Calculated properties

Formula & Space group & Case & Theory & Calculated largest eigenvalue gap in the neighborhood of the Fermi level [eV] & Calculated E_LUMO − E_HOMO [eV] \\
\hline
FeSSe & P21/c & neutral Se-on-S antisite, 24-atom simulation cell & SCAN & 1.350 & 1.350 \\